Calculated properties

| crystal | symmetry | case | method | remark | result |
|---|---|---|---|---|---|
| Ga2AlAs2Sb | Imm2 | (010) surface, 6.2 Å film | HSEsol | - | CBM depth below vacuum 4.8 eV |
| MgTiCu2(110) surface | P4/mmm | 6.6 Å film | GGA-PBE | - | D(E) averaged from about 0.2 eV below to about 0.2 eV above EF 0.901 states/eV per atom; maximum local spin moment 0.624 μ_B |
| W3S4Se2 | Cm | 2D sheet, 1 layer | LDA | - | mh* (harmonic average over directions) 0.456 m0 |
| FeMo2(11-20) surface | P-3m1 | 4.3 Å film | PW91 | - | D(E) averaged from about 0.2 eV below to about 0.2 eV above EF 1.209 states/eV per atom; spin polarization near EF -8.49 %; maximum local spin moment 2.467 μ_B |
| Al3Cu | Pm-3m | - | PET-OMat-S (machine-learned potential) | - | formation energy per atom 0.0 eV/atom |
| NbWAlC | P63mc | neutral Al-on-W antisite, 32-atom cell | r²SCAN | - | D(E) averaged from about 0.4 eV below to about 0.4 eV above EF 0.403 states/eV per atom |
| TiVO4(100) surface | P-421m | 6.8 Å film | GGA-PBEsol | - | surface energy γ 0.8 J m-2 |
| Sc2InGaAl4O12 | P1 | - | MACE-MPA-0 (machine-learned potential) | - | polycrystalline transverse sound velocity 4.251 km/s; Debye temperature derived from elastic moduli 627.0 K |
| CuFeOSe(11-20) surface | P3m1 | 7.0 Å film | r²SCAN | not the ground state | maximum local spin moment 3.482 μ_B |
| WN(10-10) surface | P63mc | 7.5 Å film | GGA-PBEsol | - | mean nearest-neighbor separation 1.968 Å; film thickness t from the outermost nuclear positions 5.931 Å; separation of the closest pair of atoms 1.912 Å |
| hexagonal diamond Si(0001) surface | P63/mmc | 19.1 Å film, hydrogen-capped | GGA-PBEsol | doubtful: it includes the strain energy of another functional's geometry | surface formation energy with respect to the bulk and H2 molecules 0.124 J m-2 |
| TiSb2 | I4/mcm | point defect Sn(Sb), 1 in 16 | GGA-PBEsol | - | substitutional energy 0.2 eV |